Computed values

1. MgZn5O6 in P-3m1: r2SCAN+D4 (remark: without LO-TO splitting) top zone-centre optical mode 623 cm-1
2. Mg2PbSiAs4 in I-4: SevenNet-l3i5 (machine-learned potential) (remark: without LO-TO splitting) top zone-centre optical mode 350 cm-1
3. Ca8SnGeP2 in I4/mmm, 3 GPa: HSE06 (remark: without LO-TO splitting) top zone-centre optical mode 243 cm-1
4. Hg3ZnSTe3 in R3m, +1.2% equibiaxial strain in (11-20): r²SCAN (remark: without LO-TO splitting) top zone-centre optical mode 262 cm-1
5. FeVF6 in Fm-3m: GGA-PBEsol (remark: not the ground state; doubtful: the cells may be in different spin or electronic states, so their differences needn't come from the stated change; without LO-TO splitting) top zone-centre optical mode 546 cm-1
6. blue gold (AuIn2): r²SCAN (remark: without LO-TO splitting) top zone-centre optical mode 118 cm-1
7. Li3CeBi2 in P-3m1, (10-10) plane strained biaxially by +1.5%, remaining dimensions unchanged: r²SCAN (remark: without LO-TO splitting) top zone-centre optical mode 347 cm-1
8. Ca3SbIBr2 in P4/mmm: HSE06 (remark: without LO-TO splitting) top zone-centre optical mode 229 cm-1